BaMgSi (P4/nmm): theory against experiment

Lattice constant a
- calculated, r²SCAN: 4.644 Å
- calculated, PBEsol: 4.589 Å
- experiment: 4.61 Å (anti-PbFCl type)

Density
- calculated, rev-vdW-DF2: 3.78 g/cm³
- calculated, r²SCAN: 3.706 g/cm³
- calculated, PBEsol: 3.85 g/cm³
- calculated, PBE: 3.7 g/cm³
- calculated, r2SCAN+rVV10: 3.75 g/cm³
- calculated, optB86b-vdW: 3.8 g/cm³
- experiment: 3.76 g/cm³ (anti-PbFCl type, from cell volume, X-ray)
- experiment: 3.81 g/cm³ (anti-PbFCl type, directly measured density)

Lattice constant c
- calculated, r²SCAN: 7.856 Å
- calculated, PBEsol: 7.753 Å
- experiment: 7.87 Å (anti-PbFCl type)